rock-salt PbSe (Fm-3m) by GW (G0W0 from PBE) → theoretical band gap 0.60 eV; vs observed: band gap = 0.27 eV (halite)
Hf1 Si1 Ta1 (Ima2, orthorhombic), at the lattice parameters of HfWSi by DFT (PBEsol) → mean nearest-neighbour distance 2.598 Å, ⟨dNN⟩ (Ta site, 4-fold coordination) 2.630 Å
Au3 Cu3 Sn2 (Pmm2, orthorhombic) by DFT (PBE) → theoretical band gap 0.00 eV
ErAgSn (F-43m) by r2SCAN meta-GGA → electronic DOS in a window of about ±0.2 eV centered on the Fermi energy 2.573 states/eV per atom, mean Fermi velocity ⟨vF⟩ 0.500 10⁵ m/s, spin polarisation near the Fermi level -94.73 %, largest atomic spin magnetic moment 2.796 μB
rock-salt YSb (Fm-3m), on the lattice of YBi by DFT (PBEsol) → mean nearest-neighbour distance 3.118 Å, ⟨dNN⟩ (Sb site, 6-fold coordination) 3.118 Å
L12 CdPt3 by AM05 → electronic DOS in a window of about ±0.2 eV centered on the Fermi energy 0.886 states/eV per atom, mean Fermi velocity ⟨vF⟩ 4.451 10⁵ m/s
Ge1 S1 Se1 (Cc, monoclinic) by r2SCAN meta-GGA (remark: doubtful: it includes the strain energy of another functional's geometry) → enthalpy of formation -0.35 eV atom⁻¹
Hf1 Si4 Ti3 (Pm, monoclinic), (001) in-plane biaxial strain of -1% by DFT (PBEsol) → electronic DOS in a window of about ±0.2 eV centered on the Fermi energy 0.293 states/eV per atom, strain energy Es 2.966 meV atom⁻¹, half-trace of the in-plane stress tensor (compression negative) -2.977 GPa